DFT results

r²SCAN gives an O atom (bonded to 1 In, 1 Ga and 1 Zn; 2.95 Å from the defect) at interstitial H (charge -1; as H on metal; nearest metals Zn at 1.6 Å, Zn at 1.8 Å, Ga at 3.0 Å, Zn at 3.4 Å and Zn at 3.4 Å) in amorphous InGaZnO$_4$ quenched at 3 K/ps (remark: such values missed their lab check; a learned potential made the glass; usually not the lowest form at this charge; includes a lasting rearrangement of the glass) a quadrupole coupling C_Q of ¹⁷O of 5.62 MHz and a field-gradient asymmetry η of 0.28.
LAK on r2SCAN geometries gives an O atom (bonded to 4 In; 3.27 Å from the defect) at an O vacancy (charge +2; the missing O was bonded to 3 In; nearest metals In at 2.1 Å, In at 2.5 Å, In at 3.3 Å, In at 3.4 Å and In at 3.5 Å) in amorphous In2O3 (remark: such values missed their lab check; a learned potential made the glass; includes a lasting rearrangement of the glass; the sign means little, as η is near 1) a quadrupole coupling C_Q of ¹⁷O of -2.49 MHz.
LAK on r2SCAN geometries gives an O atom (bonded to 4 In; 3.18 Å from the defect) at an O vacancy (charge 0; the missing O was bonded to 4 In; nearest metals In at 1.9 Å, In at 2.1 Å, In at 2.2 Å, In at 2.6 Å and In at 3.6 Å) in amorphous InGaO_x (In/Ga = 2/1) (remark: such values missed their lab check; a learned potential made the glass; it may ionize in a larger cell) a quadrupole coupling C_Q of ¹⁷O of 2.19 MHz.
LAK on r2SCAN geometries gives an O atom (bonded to 1 Ga and 2 Zn; 3.67 Å from the defect) at interstitial H (charge +1; as a hydroxyl; nearest metals Zn at 2.2 Å, Ga at 2.4 Å, In at 2.5 Å, In at 2.8 Å and In at 2.9 Å) in amorphous 5:1:3 indium-gallium-zinc oxide (remark: such values missed their lab check; a learned potential made the glass) a quadrupole coupling C_Q of ¹⁷O of 4.98 MHz.
LAK on r2SCAN geometries gives an O atom (bonded to 1 In and 3 Zn; 3.57 Å from the defect) at interstitial H (charge +1; as a hydroxyl; nearest metals Zn at 2.4 Å, In at 2.5 Å, Zn at 2.6 Å, In at 2.6 Å and In at 2.7 Å) in amorphous InZnO_x (In/Zn = 1/1) (remark: such values missed their lab check; a learned potential made the glass) a quadrupole coupling C_Q of ¹⁷O of 2.93 MHz.
r²SCAN predicts that an O atom (bonded to 3 In and 1 Zn; 3.73 Å from the defect) at interstitial H (charge +1; as a hydroxyl; nearest metals Zn at 2.3 Å, Zn at 2.3 Å, In at 2.6 Å, In at 2.9 Å and In at 3.0 Å) in amorphous 3:1:2 indium-gallium-zinc oxide (remark: such values missed their lab check; a learned potential made the glass) has a quadrupole coupling C_Q of ¹⁷O of -2.70 MHz and a field-gradient asymmetry η of 0.72.
HSE06 on r2SCAN geometries gives an O atom (bonded to 3 Ga; 2.84 Å from the defect) at interstitial H (charge -1; as H on metal; nearest metals Ga at 1.6 Å, Ga at 2.4 Å, Ga at 2.6 Å, Ga at 2.9 Å and Ga at 2.9 Å) in amorphous-phase Ga$_2$O$_3$ (remark: such values missed their lab check; a learned potential made the glass; the structure isn't a minimum in HSE06; usually not the lowest form at this charge) a quadrupole coupling C_Q of ¹⁷O of -4.98 MHz.
HSE06 on r2SCAN geometries predicts that an O atom (bonded to 2 In and 1 Zn; 3.37 Å from the defect) at interstitial H (charge -1; as a hydroxyl; nearest metals Zn at 2.3 Å, In at 2.5 Å, Zn at 2.5 Å, In at 2.6 Å and Ga at 2.7 Å) in amorphous In-Ga-Zn oxide (In:Ga:Zn = 2:1:2) (remark: such values missed their lab check; a learned potential made the glass; it may ionize in a larger cell; metals trap two of the electrons, and in HSE06 such forms are almost never as stable as charge +1; includes a lasting rearrangement of the glass) has a quadrupole coupling C_Q of ¹⁷O of -2.21 MHz.
r²SCAN predicts that an O atom (bonded to 2 Ga and 1 Zn; 3.54 Å from the defect) at interstitial H (charge -1; as H on metal; nearest metals Ga at 1.7 Å, Ga at 2.0 Å, Ga at 2.5 Å, Zn at 2.9 Å and Ga at 3.1 Å) in amorphous GaZnO_x (Ga/Zn = 5/1) (remark: such values missed their lab check; a learned potential made the glass; usually not the lowest form at this charge) has a quadrupole coupling C_Q of ¹⁷O of 5.37 MHz and a field-gradient asymmetry η of 0.15.
LAK on r2SCAN geometries predicts that an O atom (bonded to 1 Ga and 3 Zn; 2.99 Å from the defect) at interstitial H (charge -1; as a hydroxyl; nearest metals Zn at 2.4 Å, Ga at 2.5 Å, Zn at 2.5 Å, Zn at 2.5 Å and Ga at 3.0 Å) in amorphous GaZnO_x (Ga/Zn = 1/2) (remark: such values missed their lab check; a learned potential made the glass; metals trap two of the electrons, and in HSE06 such forms are almost never as stable as charge +1) has a quadrupole coupling C_Q of ¹⁷O of -3.10 MHz.
r²SCAN gives an O atom (bonded to 2 In and 2 Ga; 3.46 Å from the defect) at interstitial H (charge -1; as a hydroxyl; nearest metals Zn at 2.2 Å, In at 2.5 Å, In at 2.6 Å, Ga at 2.7 Å and Zn at 2.7 Å) in amorphous In-Ga-Zn oxide (In:Ga:Zn = 2:2:1) (remark: such values missed their lab check; a learned potential made the glass; metals trap two of the electrons, and in HSE06 such forms are almost never as stable as charge +1; includes a lasting rearrangement of the glass) a quadrupole coupling C_Q of ¹⁷O of 3.07 MHz and a field-gradient asymmetry η of 0.37.
HSE06 on r2SCAN geometries gives an O atom (bonded to 4 In; 3.37 Å from the defect) at an O vacancy (charge 0; the missing O was bonded to 2 In and 1 Zn; nearest metals In at 1.7 Å, In at 1.9 Å, Zn at 2.1 Å, In at 3.4 Å and In at 3.5 Å) in amorphous 10:1:1 indium-gallium-zinc oxide (remark: such values missed their lab check; a learned potential made the glass; it may ionize in a larger cell) a quadrupole coupling C_Q of ¹⁷O of 2.25 MHz.
r²SCAN gives an O atom (bonded to 1 In, 1 Ga and 2 Zn; 2.54 Å from the defect) at an O vacancy holding one H (charge -1; as H on metal; the missing O was bonded to 1 Ga and 3 Zn; nearest metals Ga at 1.6 Å, Zn at 1.6 Å, Ga at 2.0 Å, Ga at 3.2 Å and Ga at 3.3 Å) in amorphous 1:3:2 indium-gallium-zinc oxide (remark: such values missed their lab check; a learned potential made the glass; it may ionize in a larger cell; metals trap two of the electrons, and in HSE06 such forms are almost never as stable as charge +1; the sign means little, as η is near 1) a quadrupole coupling C_Q of ¹⁷O of -3.29 MHz and a field-gradient asymmetry η of 0.99.
HSE06 on r2SCAN geometries gives an O atom (bonded to 2 In and 1 Ga; 3.24 Å from the defect) at an O vacancy holding two H (charge 0; as two H on metals; the missing O was bonded to 1 In, 1 Ga and 2 Zn; nearest metals In at 1.9 Å, Zn at 2.4 Å, Zn at 2.4 Å, Ga at 2.7 Å and Zn at 3.4 Å) in amorphous 1:1:2 indium-gallium-zinc oxide (remark: such values missed their lab check; a learned potential made the glass; includes a lasting rearrangement of the glass) a quadrupole coupling C_Q of ¹⁷O of -3.97 MHz.
r²SCAN gives an O atom (bonded to 1 In and 2 Ga at 1.85 to 2.10 Å) in amorphous InGaO_x (In/Ga = 1/1) (defect-free, quenched sample 3) (remark: such values missed their lab check; a learned potential made the glass) a quadrupole coupling C_Q of ¹⁷O of 5.63 MHz and a field-gradient asymmetry η of 0.20.
r²SCAN predicts that an O atom (bonded to 2 Ga and 2 Zn; to 1 Ga and 3 Zn without the defect; 2.40 Å from the defect) at an O vacancy holding one H (charge +1; as H on metal; the missing O was bonded to 1 Ga and 3 Zn; nearest metals Ga at 1.7 Å, Zn at 1.9 Å, Zn at 2.5 Å, Zn at 2.6 Å and Zn at 3.2 Å) in amorphous 1:1:4 indium-gallium-zinc oxide (remark: such values missed their lab check; a learned potential made the glass; includes a lasting rearrangement of the glass) has a quadrupole coupling C_Q of ¹⁷O of -2.50 MHz and a field-gradient asymmetry η of 0.47.
HSE06 on r2SCAN geometries gives an O atom (bonded to 1 In and 2 Ga; 3.47 Å from the defect) at an O vacancy (charge 0; the missing O was bonded to 1 In, 2 Ga and 1 Zn; nearest metals Ga at 1.6 Å, In at 1.7 Å, Ga at 2.1 Å, Zn at 2.5 Å and Zn at 3.6 Å) in amorphous In-Ga-Zn oxide (In:Ga:Zn = 1:2:1) (remark: such values missed their lab check; a learned potential made the glass) a quadrupole coupling C_Q of ¹⁷O of 6.82 MHz.
LAK on r2SCAN geometries predicts that an O atom (bonded to 1 In and 3 Zn; 2.73 Å from the defect) (the higher in coupling of 2 such) at an O vacancy holding two H (charge 0; as two H on metals; the missing O was bonded to 2 In and 2 Zn; nearest metals Zn at 1.9 Å, Zn at 2.3 Å, In at 2.4 Å, In at 2.6 Å and Zn at 2.7 Å) in amorphous InZnO_x (In/Zn = 1/3) (remark: such values missed their lab check; a learned potential made the glass; includes a lasting rearrangement of the glass) has a quadrupole coupling C_Q of ¹⁷O of 1.14 MHz.
r²SCAN gives an O atom (bonded to 3 In and 1 Ga; 2.72 Å from the defect) at an O vacancy (charge 0; the missing O was bonded to 2 In, 1 Ga and 1 Zn; nearest metals Ga at 1.6 Å, In at 1.8 Å, Zn at 2.3 Å, In at 2.7 Å and In at 3.5 Å) in amorphous 5:1:6 indium-gallium-zinc oxide (remark: such values missed their lab check; a learned potential made the glass; the sign means little, as η is near 1) a quadrupole coupling C_Q of ¹⁷O of -1.38 MHz and a field-gradient asymmetry η of 0.95.
r²SCAN predicts that an O atom (bonded to 4 In; 3.14 Å from the defect) at an O vacancy (charge 0; the missing O was bonded to 1 In, 1 Ga and 1 Zn; nearest metals In at 1.4 Å, Zn at 1.9 Å, Zn at 2.7 Å, Ga at 3.1 Å and In at 3.4 Å) in amorphous 4:2:3 indium-gallium-zinc oxide (remark: such values missed their lab check; a learned potential made the glass) has a quadrupole coupling C_Q of ¹⁷O of 1.62 MHz and a field-gradient asymmetry η of 0.33.
r²SCAN gives an O atom (bonded to 2 In and 1 Ga; 3.10 Å from the defect) at interstitial H (charge +1; as a hydroxyl; nearest metals In at 2.6 Å, Zn at 2.6 Å, In at 2.7 Å, In at 2.8 Å and Ga at 3.2 Å) in amorphous In-Ga-Zn oxide (In:Ga:Zn = 4:1:1) (remark: such values missed their lab check; a learned potential made the glass) a quadrupole coupling C_Q of ¹⁷O of 4.79 MHz and a field-gradient asymmetry η of 0.39.